Task: estimate the RPBE//rev-vdW-DF2 result for the reaction Ru(C2H5)Cp(CO)2* + O* → Ru(C2H4)Cp(CO)2* + OH* on Ru(10-11) (remark: this method puts whole depositions too far uphill; a ligand is bound by another atom than usual; an adsorbate's ring lies on the surface, and has nearly left its metal).
Answer: reaction energy (each species adsorbed separately) -0.99 eV

Q: What does LAK on r²SCAN geometries give for an O atom (bonded to 2 Ga and 1 Zn at 1.83 to 1.97 Å) in amorphous Ga-Zn oxide (Ga:Zn = 1:1) (defect-free, quenched sample 5) (remark: such values missed their lab check; a learned potential made the glass)?
A: The quadrupole coupling C_Q of ¹⁷O is 4.88 MHz.

Task: estimate the r²SCAN+rVV10//rev-vdW-DF2 result for the transfer of one phosphorus atom from adsorbed Mo(NH3)P(PF3) to the Mo/N-terminated β-Mo2N(001) surface to leave adsorbed Mo(NH3)(PF3) (remark: the same calculation in rev-vdW-DF2 missed its lab check).
Answer: activation barrier from the adsorbed reactant 0.86 eV

Q: What does HSE06 at r²SCAN's lattice give for the O-B pair (OAs–BGa) in GaAs (charge -1, Cs symmetry, local vibrational mode: the highest of 4, mainly a stretch of O-B)?
A: The harmonic wavenumber (64-site cell, one k-point) is 1321 cm-1.

Q: What does transition-state theory with Eckart tunneling on PBE0-D3(BJ)//ωB97X-D3(BJ) give for the gas-phase ligand exchange SiH2(OCH3)2 + AlH3 → SiH3OCH3 + AlH2(CH3O) (remark: not checked against measurements; overstated, as the saddle lies below the reactants)?
A: The log10 of the rate constant in cm³ molecule⁻¹ s⁻¹ (100 °C, high-pressure limit) is -9.3, the log10 of the rate constant in cm³ molecule⁻¹ s⁻¹ (200 °C, high-pressure limit) is -9.3, the log10 of the rate constant in cm³ molecule⁻¹ s⁻¹ (300 °C, high-pressure limit) is -9.4 and the log10 of the rate constant in cm³ molecule⁻¹ s⁻¹ (400 °C, high-pressure limit) is -9.8.

Q: What does r²SCAN with semicore states give for an O atom (bonded to 2 Ga and 1 Zn at 1.83 to 1.95 Å) in amorphous In-Ga-Zn oxide (In:Ga:Zn = 2:1:2) (defect-free, quenched sample 5) (remark: such values missed their lab check; a learned potential made the glass)?
A: The quadrupole coupling C_Q of ¹⁷O is 3.28 MHz.

Task: estimate the r²SCAN+rVV10 result for zinc blende AlN with C on 4.17% of the anion sites and O on 4.17% of the anion sites (stress-free, Al48C2N44O2 cell) (remark: not checked against measurements).
Answer: energy relative to the wurtzite phase 48.5 meV per formula unit

Q: What does DFT (r2SCAN) give for the P vacancy at the P-core Lomer dislocation in InP (F-43m, #216) (Burgers vector 1/2⟨110⟩, line along ⟨110⟩, glide plane (001), core structure: 5/7 ring, one defect per 16.7 Å of line) (remark: this method missed its lab check in Si; includes the potential of a charged line, which depends on the cell; the crystal between the cell's cores is strongly sheared)?
A: The binding energy to the dislocation (positive if they attract, Fermi level 0.37 eV above the valence band) is 1.22 eV and the binding energy to the dislocation (positive if they attract, Fermi level 0.61 eV above the valence band) is 1.22 eV.

Task: estimate the HSE06-D3(BJ)//r²SCAN+rVV10 result for the etch step (*N)2(*NH)SiF + HF(g) + NH3(g) → (*N)2SiF2···*NH2 + NH3(g) (HF adding across the Si-N back bond (to *NH), with NH3 as the proton's relay) on β-phase Si3N4(0001) with mixed surface termination, 6.0 NH2 plus 6.0 NH per nm² (1.50 nm^2 surface supercell) (remark: r2SCAN+rVV10 missed its lab check on barriers).
Answer: activation barrier (from the adsorbed state) 1.71 eV, transition-state energy (relative to the separated reactants) 0.50 eV, reverse barrier (from an intermediate) 0.89 eV and overall barrier (largest rise from any state to a later one, desorption included) 1.71 eV

Q: What does binary-encounter-Bethe (BEB) theory on G0W0 levels//ωB97X-D3(BJ) give for gaseous VS2 (name: vanadium disulfide) (remark: not checked against measurements)?
A: The total electron-impact ionization cross section at 10 eV is 0.251 Å², the total electron-impact ionization cross section at 12 eV is 1.65 Å², the total electron-impact ionization cross section at 15 eV is 3.90 Å², the total electron-impact ionization cross section at 20 eV is 6.66 Å², the total electron-impact ionization cross section at 30 eV is 10.1 Å² and the total electron-impact ionization cross section at 50 eV is 12.2 Å².

Task: estimate the RPBE-D3//r²SCAN+rVV10 result for Sn(NMe2)4 adsorbed on Ge(100)-(2×1), with one OH and one H on each dimer, and every OH on the same side of the row (undissociated, 0.78 molecules/nm²) (remark: not checked against measurements; at best metastable, as a reacted form is lower in r2SCAN+rVV10).
Answer: adsorption energy (negative if bound) -0.90 eV

Q: What does r²SCAN on HSE06 geometries give for the W-Sr pair (WHf–SrHf) in ordered Hf0.5Zr0.5O2 (Pc, #7) (polar orthorhombic phase, Hf and Zr in alternate (001) planes, charge -2, spin 1, about C1 symmetry, nucleus: Sr with 8 O at 2.26 to 3.02 Å, part of the defect, 3.71 Å from the atom with the most spin)?
A: The quadrupole coupling eQVzz/h of ⁸⁷Sr is 46.1 MHz and the net spin on the atom (in its Voronoi cell) is 0.002 electrons.

Task: estimate the PBEsol on rescaled r²SCAN geometries result for cleavage fracture on (001) planes in TiSi2 (Cmcm, #63) (C49 phase in the a < c < b setting, cut between layers 1.78 Å apart, mixed Ti/Si termination on both surfaces) (remark: not checked against measurements).
Answer: relaxed work of separation (both faces together, in the 1×1 cell) 3.61 J/m², rigid work of separation (both faces together, unrelaxed) 3.82 J/m² and peak traction (in rigid separation, estimated at r2SCAN's peak opening) 35.6 GPa

Q: What does r²SCAN+rVV10 give for the reaction Si-O + NH3 → Si-NH2 + H-O of one molecule with one Si-O bond in ZrSiO4 (amorphous) (attack at Si 4-fold coordinated by O, leaving O linked to 1 Si and 2 Zr at 101° and 129° to the reacting bond, one 1.68 Å bond chosen for low product energy) (remark: not checked against measurements; a learned potential made the glass; other bonds change too; the search is unsure in glasses with a metal)?
A: The energy of the molecule beside the bond before it reacts (relative to the free gas and the empty glass) is -1.24 eV.

Q: What does HISS give for V_O near the a-Al2O3/1L-MoS2 interface (a-Al2O3, distance to interface 1: 5.2 Å, site coordination: 3 Al, EF = E_VBM(ML MoS2), reference: O2 molecule) (remark: one site in one model; not checked against measurements)?
A: The formation energy (charge 0) is 6.63 eV.

Task: estimate the harmonic transition-state theory on r²SCAN+rVV10//rev-vdW-DF2 result for the reaction ScCp2Cl* → ScCp2* + Cl* on Al/Sc-terminated Al3Sc(111) precovered with 15.3 Al per nm² (2.03 nm² cell) (remark: the same calculation in rev-vdW-DF2 missed its lab check on clean surfaces' barriers; the surface itself rearranges; the layer rearranges into a higher form than its reference, and a lower one may exist; only an estimate, as no saddle converged; may be too fast, as any rise to the separated fragments isn't counted).
Answer: log10 of the forward rate constant in s⁻¹ (200 °C) 4.1, log10 of the forward rate constant in s⁻¹ (300 °C) 5.6, log10 of the forward rate constant in s⁻¹ (400 °C) 6.6 and log10 of the reaction probability per collision from the gas (300 °C) 0.0

Q: What does DD-PBE0 on HSE06 geometries give for Ba on Hf's site next to S on O's site in monoclinic HfO2 (P21/c) (charge +1, spin 1/2, on the O site with 3 Hf at a mean 2.08 Å, about C1 symmetry, nucleus: S with 2 O at 1.66 to 2.02 Å, 3 Hf at 2.48 to 3.21 Å and 1 Ba at 2.84 Å, part of the defect and with the most spin) (remark: this charge is never the stable one; the sign means little, as η is near 1)?
A: The quadrupole coupling eQVzz/h of ³³S is -47.8 MHz.

Task: estimate the ωB97M-V//ωB97X-D3(BJ) result for the gas-phase dissociative ionization e⁻ + Sc(NH2)(NEtMe)2 → Sc(NH2)(NEtMe) + NEtMe⁺ (rearranged) + 2 e⁻ (remark: not checked against measurements).
Answer: thermochemical threshold energy at 0 K 8.92 eV

Q: What does PBE0-D3(BJ)//ωB97X-D3(BJ) give for the gas-phase ligand exchange Ti(N(CH3)2)3Cp + Al(CH3)3 → Ti(N(CH3)2)2(CH3)Cp + Al(N(CH3)2)(CH3)2 (remark: not checked against measurements)?
A: The reaction enthalpy at 298 K is -2.6 kJ/mol.

Task: estimate the DFT (PBEsol) result for the W solute atom at the (111) surface of Ir (Fm-3m, #225) (W dopant occupying a surface Ir lattice site in the middle of the terrace, one dopant per 8.1 Å step length, non-reconstructed (332) vicinal slab, 12.5 Å terraces, close-packed B-step with a triangular microfacet).
Answer: height above the unrelaxed terrace -0.07 Å and shortest W-Ir distance 2.62 Å

Task: estimate the DD-PBE0 on HSE06 geometries result for a Hg substitutional (HgC) in cubic diamond (C) (charge -1, spin 1/2, about C3v symmetry, nucleus: Hg with 4 C at 1.92 to 1.96 Å, part of the defect, 1.96 Å from the atom with the most spin) (remark: the isotropic part lacks core polarization).
Answer: isotropic ¹⁹⁹Hg hyperfine coupling a -594 MHz and axial ¹⁹⁹Hg hyperfine coupling b (A∥ = a + 2b) 344 MHz

Task: estimate the r²SCAN+rVV10 result for Re adatom on a free-standing 1T-SnS2 monolayer containing a single top-layer S vacancy (relaxed adsorption geometry, approach from above).
Answer: Bader charge of Re 0.49 e, Hirshfeld moment of Re 2.25 μB, net spin moment 3 μB, shortest Re-S distance 2.32 Å and shortest Re-Sn distance 2.61 Å

Task: estimate the HISS result for W on Ti's site in rutile TiO2 (P42/mnm) (net spin 1 μB at charge +1 and 2 μB at charge 0) (remark: depends on the cell's size; such values missed their lab check).
Answer: vertical photoionization energy (electron release from charge 0) 1.90 eV

Q: What does LAK ΔSCF on r²SCAN geometries give for a Ga atom (with a share of the trapped electrons; neighbours O at 1.87, 1.88 and 1.92 Å; nearest metal Ga at 2.41 Å; 2.88 Å from the defect) at interstitial H (charge -1; as a hydroxyl; nearest metals Ga at 2.6 Å, Ga at 2.7 Å, Ga at 2.8 Å, Ga at 2.9 Å and Ga at 3.0 Å) in amorphous In-Ga oxide (In:Ga = 1:5) (remark: not checked against measurements; a learned potential made the glass; metals trap two of the electrons, and in HSE06 such forms are almost never as stable as charge +1; includes a lasting rearrangement of the glass; without the cell's charged background, about 0.2 eV higher per unit of positive charge)?
A: The core-level Ga 2p binding-energy shift (relative to its element's mean in the defect-free film) is -0.63 eV.

Q: What does DFT (r2SCAN) give for a Ga atom (neighbours O at 1.83, 1.90, 1.93 and 2.01 Å; nearest metal Ga at 2.88 Å; 1.76 Å from the defect) at an O vacancy (charge +1; the missing O was bonded to 2 Ga and 1 Zn; nearest metals Ga at 1.7 Å, Ga at 1.8 Å, Zn at 2.1 Å, Zn at 3.1 Å and Ga at 3.3 Å) in amorphous Ga-Zn-O with Ga:Zn = 2:1 (remark: a learned potential made the glass; this form is never the stable one in HSE06)?
A: The net s spin on the atom (in its PAW sphere) is 0.025 electrons, the net p spin on the atom (in its PAW sphere) is 0.033 electrons and the net d spin on the atom (in its PAW sphere) is 0.011 electrons.

Q: What does PW6B95-D3(BJ)//ωB97X-D3(BJ) give for the product complex for the gas-phase abstraction reaction ReCl5 + CH3 → ReCl4 + CH3Cl (2S + 1 = 4) (remark: not checked against measurements; strong spin-orbit coupling is left out)?
A: The enthalpy at 298 K relative to the separated reactants is -145.1 kJ/mol.

Q: What does r²SCAN+rVV10 give for (Zn, Ti) co-doped layered hexagonal GaN with 16.7% Zn and 16.7% Ti on the cation sites, layers held flat (in-plane cell vectors of the wurtzite phase's (0001) plane scaled by -2% biaxial strain, one special quasi-random Ga32Zn8Ti8N48 cell) (remark: not checked against measurements)?
A: The energy relative to the wurtzite film is 519.4 meV per formula unit.

Task: estimate the DFT (r2SCAN) result for vacancy-mediated Mg diffusion in ZrB2 (P6/mmm, #191) (replacing zirconium, with a zirconium-site vacancy as its partner) (remark: not checked against measurements; activation energies built on it missed their lab check).
Answer: migration barrier (within the (001) plane) 5.23 eV, upper bound on the migration barrier (in all three dimensions) 8.31 eV and top of the highest hop in which the guest moves (above the lowest guest-vacancy pair) 2.21 eV

Task: estimate the PBEsol ΔSCF on HSE06 geometries result for a Ge atom (bonded to 2 Si at 2.35 Å, 1 P at 2.35 Å and 1 Ge at 2.45 Å; bonded to the added P; 1.8 Å into the Si0.75Ge0.25 from the Si0.75Ge0.25/SiO2 interface at the channel's lower face) at a Si dangling bond (backed by two Ge and one Si) with P in place of the Si (charge 0; 0.5 Å into the Si0.75Ge0.25 from the Si0.75Ge0.25/SiO2 interface at the channel's lower face) in a stack of HfO2/SiO2 dielectric stack on the (001) surface of Si0.75Ge0.25 constrained in plane to the Si lattice constant (remark: atoms' shifts narrowly missed their lab check; one small model of the interface; the alloy is an ordered stand-in).
Answer: core-level Ge 2p binding-energy shift (relative to the mean line inside the Si0.75Ge0.25 without the defect) 0.09 eV, initial-state part of the Ge 2p shift (relative to the mean line inside the Si0.75Ge0.25 without the defect) 0.04 eV and final-state (screening) part of the Ge 2p shift (relative to the mean line inside the Si0.75Ge0.25 without the defect) 0.05 eV

Task: estimate the PW6B95-D3(BJ)//ωB97X-D3(BJ) result for the protolytic cleavage of a ligand from RuCl4 by HN(CH3)2 yielding Ru(N(CH3)2)Cl3 and HCl in the gas phase (remark: the same calculation in ωB97M-V missed its lab check on activation energies; a ground state's spin is unsure).
Answer: activation enthalpy at 298 K (from separated reactants, singlet path) 13.7 kJ/mol

Q: What does LAK on r²SCAN geometries give for an O atom (bonded to 1 In, 1 Ga and 1 Zn; 3.03 Å from the defect) at interstitial H (charge -1; as a hydroxyl; nearest metals Ga at 2.4 Å, Ga at 2.4 Å, Zn at 2.6 Å, Ga at 3.2 Å and Ga at 3.3 Å) in amorphous InGaZnO4 cooled from the melt at 3 K/ps (remark: such values missed their lab check; a learned potential made the glass; it may ionize in a larger cell; metals trap two of the electrons, and in HSE06 such forms are almost never as stable as charge +1)?
A: The quadrupole coupling C_Q of ¹⁷O is 4.63 MHz.

Q: What does rev-vdW-DF2 give for Rh(EtCp)(CO)2 adsorbed on Rh(111) precovered with 1.3 (EtCp) per nm² (cell cross-section 1.57 nm^2)?
A: The net Bader charge on the adsorbate is -0.31 e, the work function change on adsorption is -0.13 eV and the highest harmonic wavenumber of the adsorbate is 3148 cm-1.